* H2SeCl [No. 1]: DFT-LDA (remark: doubtful) calculated minimum direct band gap 2.744 eV
* NaAuF2 [P21/m]: PET-MAD-S 1.6 (machine-learned potential) (remark: doubtful) max. Γ phonon freq. (computed cell) 358.9 cm-1
* GdOBr (gadolinium oxybromide) [No. 129]: TASK net magnetic moment μ 2.33 Bohr magnetons per atom
* BaCaPdGa [No. 160]: DFT (PBEsol) (remark: without LO-TO splitting) maximum zone-center phonon frequency (no LO-TO splitting) 191 cm-1
* Y2ScIn3Se6 [No. 12]: HSE06 hybrid DFT calculated electronic band gap 1.03 eV
* Na2AgF3 [Immm]: HISS+SOC calculated minimum direct band gap 5.150 eV
* K2CrO2 [No. 164]: BLYP atomic volume 20.2 Å³/atom
* Pb4MgTeSe4 [No. 87]: DFT (PBEsol) average electron effective mass 0.17 m_e
* Ga4GeP2Se [No. 121]: SevenNet-0 (machine-learned potential) (remark: without LO-TO splitting) maximum zone-center phonon frequency (no LO-TO splitting) 287 cm-1
* ScZr2Zn6 [No. 191]: PET-OMat-S (machine-learned potential) (remark: without LO-TO splitting) maximum zone-center phonon frequency (no LO-TO splitting) 236 cm-1
* Ba2MgCu [No. 160], on the lattice of Ba2MgPd: r2SCAN meta-GGA phonon resistivity ρ_ph perpendicular to c at T = 300 K 47.34 μΩ cm, phonon-limited electrical resistivity ρ_c at 300 K 71.75 μΩ cm, λ 0.438, electron mean free path at 300 K 4.284 nm
* Al4S4TeSe [Imm2]: r2SCAN meta-GGA mean interatomic distance between tellurium and its 2 nearest neighbouring atoms 2.558 Å